{"formula": "LiLa2RuO6", "sg": "P21/c", "xc": "HSE06", "remark": "not the ground state", "formation energy per atom [eV/atom]": -2.55}
{"formula": "Mg₂SeTe", "sg": "P3m1", "xc": "r²SCAN", "formation energy per atom [eV/atom]": -1.24}
{"formula": "HgAg₂SiSe₂Te₂", "sg": "Fmm2", "xc": "PBEsol", "formation energy per atom [eV/atom]": -0.14}
{"formula": "SnB2ZrS3O3", "sg": "P1", "xc": "PBEsol", "formation energy per atom [eV/atom]": -1.61}
{"formula": "AgPd₃ZrHf", "sg": "Imm2", "xc": "r2SCAN+SOC", "formation energy per atom [eV/atom]": -0.67}
{"formula": "CoZnTi₄N₂", "sg": "Amm2", "xc": "WC", "formation energy per atom [eV/atom]": -1.26}
{"formula": "PtTiSi", "sg": "F4̄3m", "xc": "TPSS", "formation energy per atom [eV/atom]": -0.87}
{"formula": "MgLaPtAu", "sg": "R3m", "xc": "vdW-DF-C09", "remark": "doubtful: it includes the strain energy of another functional's geometry", "formation energy per atom [eV/atom]": -0.83}
{"formula": "AlBiTe₃", "sg": "P2₁/m", "xc": "PBEsol", "formation energy per atom [eV/atom]": -0.27}
{"formula": "Cd4SnS3Se2", "sg": "Imm2", "xc": "r²SCAN", "formation energy per atom [eV/atom]": -0.64}
{"formula": "Nb₂TaTi", "sg": "Pmmm", "xc": "SevenNet-l3i5 (machine-learned potential)", "formation energy per atom [eV/atom]": 0.01}
{"formula": "In₂Au₂Lu", "sg": "I4/mmm", "xc": "PBEsol", "formation energy per atom [eV/atom]": -0.43}
{"formula": "BiSnCaBa", "sg": "Pmmm", "xc": "PBEsol", "formation energy per atom [eV/atom]": -0.69}
{"formula": "CaBa₂Se₃", "sg": "P3̄m1", "xc": "r²SCAN", "formation energy per atom [eV/atom]": -2.33}
{"formula": "Cd₈SSe₇", "sg": "P3m1", "xc": "r²SCAN", "formation energy per atom [eV/atom]": -0.77}
{"formula": "InZnCuBa", "sg": "R3m", "xc": "LDA", "remark": "doubtful: it includes the strain energy of another functional's geometry", "formation energy per atom [eV/atom]": -0.17}
{"formula": "Sn₂Rh", "sg": "Fm3̄m", "xc": "PET-MAD-S 1.6 (machine-learned potential)", "formation energy per atom [eV/atom]": -0.41}
{"formula": "Sr₂Zn₂GeSn", "sg": "P6̄m2", "xc": "HSE06", "formation energy per atom [eV/atom]": -0.55}
{"formula": "InRh₂Fe", "sg": "P4/mmm", "xc": "r²SCAN", "formation energy per atom [eV/atom]": -0.36}
{"formula": "In₄S₃SeTe₂", "sg": "R3m", "xc": "r2SCAN+D3(BJ)", "formation energy per atom [eV/atom]": -0.60}
{"formula": "NaC2N2Br", "sg": "C2/m", "xc": "RPA@r2SCAN", "remark": "doubtful: it includes the strain energy of another functional's geometry", "formation energy per atom [eV/atom]": 0.06}
{"formula": "Rh3Al", "sg": "P4/mbm", "xc": "r²SCAN", "formation energy per atom [eV/atom]": -0.50}
{"formula": "ZrBe", "sg": "Cmcm", "xc": "r²SCAN", "formation energy per atom [eV/atom]": -0.09}
{"formula": "Zn₂Mg₂S₃Se", "sg": "Pm", "xc": "r²SCAN", "formation energy per atom [eV/atom]": -1.28}